First-principles data

F-covered Ru(10$\bar{1}$0) (1.1 F atoms per nm² on the terrace), etch step *RuF4 + *F → RuF5(g) (the Ru is an adatom, and takes F from the terrace), surface unit cell of 0.92 nm² by rev-vdW-DF2//r²SCAN+rVV10 (remark: not checked against measurements; its electronic state is in doubt; other bonds change too; r2SCAN+rVV10's magnetism here may be an artefact; the open-shell product is less sure) => ΔE$_{rxn}$ including desorption of the products 6.06 eV, energy change on desorption of the gaseous product 6.04 eV, product desorption energy from the most stable adsorption geometry found 5.71 eV
ZnSnO$_{3}$ glass, reaction Sn-O + H2O → Sn-OH + H-O of one molecule with one Sn-O bond, one site picked for a low TS, d(Sn–O) = 2.02 Å, CN(attacked Sn) = 5 O, CN(leaving O) = 1 Zn + 2 Sn, angles to the bond at O = 117°, 141° by r²SCAN+rVV10 (remark: a learned potential made the glass) => calculated zone-center band gap of the bare supercell before adding the molecule 1.22 eV, calculated E$_{g}$ (supercell, Γ, pre-reaction complex) 1.29 eV, calculated Γ-point band gap of the cell at the transition state 1.26 eV, calculated zone-centre energy gap of the cell at the product geometry 1.25 eV
gas-phase dissociative ionization e⁻ + AsMe2(SiMe3) → AsMe2 + SiMe3⁺ + 2 e⁻ by ωB97M-V//ωB97X-D3(BJ) (remark: not checked against measurements) => reaction threshold energy from thermochemistry at 0 K 8.92 eV
slab model of the monoclinic Hf$_{0.5}$Zr$_{0.5}$O$_{2}$ ($\bar{1}$11) surface (P21/c, free-standing, 6 cation layers), Hf and Zr in alternate planes, bare, doped with 1 N for O and 1 F for O per 44 Å² cell, dopants in the outermost cation layer by r²SCAN+rVV10 (remark: not checked against measurements) => solution energy of N taking up HF and NH$_{3}$ and giving off H$_{2}$O 0.995 eV per N, vacuum-level offset of the doped film minus that of the undoped film (dopant-side face relative to the opposite face) -0.37 eV
m-ZrO$_{2}$, Hf–O complex (Hf$_\text{Zr}$–O$_\text{i}$), charge +1, spin 1/2, about C1 symmetry, nucleus: Zr with 8 O at 2.07 to 2.58 Å, 2.58 Å from the atom with the most spin by HSE06 hybrid DFT (remark: this charge is never the stable one; the isotropic part lacks core polarization) => ⁹¹Zr anisotropic hyperfine coupling constant b (A∥ = a + 2b) 0.10 MHz
(La,Sc):ZrO$_{2}$, tetragonal P42/nmc, 6.25% La plus 6.25% Sc cation-site substitution with compensating vacancies on 3.12% of O sites, fully relaxed, single Zr$_{28}$La$_{2}$Sc$_{2}$O$_{62}$ SQS by DFT-LDA (remark: the same calculation in r2SCAN+rVV10 missed its lab check; the tetragonal cell is distorted, and is tetragonal only on average; the cell is held, and may deform if free; functionals disagree widely) => mean static relative permittivity at constant strain 47.6, smallest principal value of ε$_{r}$^S (static) 29.0, intermediate principal value of the clamped static dielectric tensor 52.8, maximum principal static dielectric constant, strain-clamped 61.0
reconstructed OH-terminated amorphous InGaZnO$_{4}$ surface after OH-to-Cl exchange at 3.4 nm⁻², recoil ejection of InCl from the surface, centre-of-mass kick of 14.02 eV on InCl along the outward normal, anchored by 4 In-O bonds, In 1.89 Å under the highest atom, 1.16 nm² cell, 0 K, one trajectory, fragment defined as the kicked atoms plus attached ligands, excluding any that came off by r²SCAN molecular dynamics (remark: a learned potential made the glass) => magnetization inside the outgoing fragment's atomic spheres at 13.3 fs 0.00 μB, magnetization inside the outgoing fragment's atomic spheres at 25.3 fs 0.00 μB, magnetization inside the outgoing fragment's atomic spheres at 40.3 fs 0.00 μB, magnetization inside the outgoing fragment's atomic spheres at 55.3 fs 0.00 μB, magnetization inside the outgoing fragment's atomic spheres at 73.3 fs 0.00 μB, magnetization inside the outgoing fragment's atomic spheres at 95.8 fs 0.33 μB
Ir(111), with a quarter layer of O in fcc hollows (2×2), surface Ir atom (bonded to O and 9 Ir, and to Si of the adsorbate; 1.2 Å below the adsorbate-free surface's top heavy atom) beside intact adsorbed SiBr4, coverage 0.98 per nm² by r²SCAN on r²SCAN+rVV10 geometries (remark: at best metastable, as a reacted form is lower) => ground-state QTAIM charge of Ir -0.12 e, Bader charge on Ir in the core-hole state, including the charge of the hole -0.26 e
reaction Mo((CH3)3CN)2(N(CH3)2)2* → Mo((CH3)3CN)2(N(CH3)2)* + N(CH3)2* on Mo(321) precovered with 3.0 N(CH3)2 per nm², 1.67 nm² surface supercell by harmonic transition-state theory on rev-vdW-DF2 (remark: this method missed its lab check on clean surfaces' barriers; any barrier to entering the layer is left out; may be too fast, as any rise to the separated fragments isn't counted) => log10 of the probability of reaction per impinging gas molecule at 300 °C, provided the layer does not block it -16.6
the gas-phase ion-pair formation e⁻ + As(NEt2)2(OH) → As(NEt2)2⁺ + OH⁻ + e⁻ by ωB97M-V//ωB97X-D3(BJ) (remark: not checked against measurements) => reaction threshold energy from thermochemistry at 0 K 7.60 eV
GaN(10$\bar{1}$0) terminated by one OH per surface Ga atom and one H per surface N atom, recoil ejection of Ga(OH) from the surface, recoil: 12.06 eV to whole Ga(OH), direction: outward normal, Ga-N bonds to surface: 3, depth of group's Ga below highest atom: 2.15 Å, cell: 0.99 nm², temperature: 0 K, one trajectory by r²SCAN molecular dynamics => spin magnetic moment within the atom-centered spheres of the Ga(OH) at 139.3 fs into the trajectory 0.00 μB
I-covered TiN(100) at a coverage of 11.2 I atoms/nm², starting from the clean surface, surface unit cell of 0.71 nm² by r²SCAN+rVV10 (remark: a rebuilt layer, which a real surface needn't reach) => initial-state mean Bader charge of the surface titanium atoms that go on to bond 1 added I 1.84 e, q_Ti from Bader analysis, averaged over surface Ti with 1 bonded added I, after modification 1.94 e, mean Ti–N back-bond length before modification, for back bonds that stay intact, surface Ti bonded to 1 of the added I 2.092 Å, mean d(Ti–N) of intact back bonds, post-modification, surface Ti with 1 added I 2.113 Å
gas-phase abstraction Mo((CH3)3CN)2Cl2 + CH3 → Mo(CH3C(CH2)(CH3)N)((CH3)3CN)Cl2 + CH4 by transition-state theory with Eckart tunneling on ωB97M-V//ωB97X-D3(BJ) (remark: not checked against measurements) => log10 of the bimolecular rate constant in cm³/(molecule·s) at 100 °C (high-pressure limit) -19.4, log10 of the bimolecular rate constant in cm³/(molecule·s) at 200 °C (high-pressure limit) -18.3, log10 of the bimolecular rate constant in cm³/(molecule·s) at 300 °C (high-pressure limit) -17.4, log10 of the bimolecular rate constant in cm³/(molecule·s) at 400 °C (high-pressure limit) -16.8
triclinic Ge$_{4}$SeS$_{3}$ in #2, Pt incorporated on the Ge sublattice (Pt$_\text{Ge}$), ordered alloy, host site 2i (neighbors: 2 × S, 1 × Se, ⟨d⟩ = 2.48 Å) by r²SCAN+rVV10 with HSE06 band edges (remark: a charge may not be stable; a further charge may be stable) => lowest thermodynamically stable charge state -4 e
gas-phase reaction MoH2Cp2 + Si(OH)(NH2)3 → MoH2(OSi(NH2)3)Cp + CpH, second reactant: a molecular model of a silanol on nitride; surface modeled: silicon nitride by transition-state theory with Eckart tunneling on ωB97M-V//ωB97X-D3(BJ) (remark: not checked against measurements; another of the model's groups binds in the highest saddle, which may lie too low; part of the path wasn't followed, so the barrier may be higher) => log10 of the ratio of reaction rate to collision rate at 100 °C in the high-pressure limit -28.0, log10 of the ratio of reaction rate to collision rate at 200 °C in the high-pressure limit -23.6, log10 of the ratio of reaction rate to collision rate at 300 °C in the high-pressure limit -20.7, log10 of the ratio of reaction rate to collision rate at 400 °C in the high-pressure limit -18.7
(001) silicon with Hf$_{0.5}$Zr$_{0.5}$O$_{2}$ over an interlayer of SiO$_{2}$, O atom (bonded to 1 H at 0.98 Å, 2 Hf at 2.19 to 2.48 Å and 1 Zr at 2.32 Å; bonded to the added H; 2.1 Å into the amorphous Hf0.5Zr0.5O2 from the SiO2/Hf0.5Zr0.5O2 interface nearest the channel's lower face) at interstitial H (charge +1; 1.4 Å into the amorphous Hf0.5Zr0.5O2 from the SiO2/Hf0.5Zr0.5O2 interface nearest the channel's lower face) in a stack by HSE06 hybrid DFT (remark: one small model of the interface) => ground-state IAO charge of O -0.79 e